Calculated properties

| Formula | Space group | System | Theory | Remark | Result |
|---|---|---|---|---|---|
| SnCo4Nb8Sb3 | #8 | (100) plane strained biaxially by -1.2% | DFT-LDA | - | electronic DOS in a window of about ±0.4 eV centered on the Fermi energy 0.851 states/eV per atom |
| Zn3Sb2 | #12 | (010) plane strained biaxially by +1.2% | r²SCAN | - | volume per atom 25.8 Å3/atom |
| MgY2S3 | P-3m1 | - | r²SCAN | - | formation energy per atom -2.07 eV/atom |
| Ta2W3C2N3 | Amm2 | -3% biaxial strain in the (010) plane | GGA-PBEsol | - | volume per atom 10.0 Å3/atom |
| MnH2 | #139 | 15 GPa | r²SCAN | not the ground state | electronic DOS in a window of about ±0.4 eV centered on the Fermi energy 0.344 states/eV per atom; largest on-site spin moment 2.667 Bohr magnetons |
| CoBaC2O6 | #166 | opposite spins on successive (0001) layers | HSE | - | largest on-site spin moment 2.738 Bohr magnetons |
| GaAlRe2Si2 | #99 | - | GGA-PBEsol | - | volume per atom 13.5 Å3/atom |
| RhZnTe | #216 | using the MnRhTe cell parameters | PBEsol+SOC | - | electronic DOS in a window of about ±0.2 eV centered on the Fermi energy 0.448 states/eV per atom |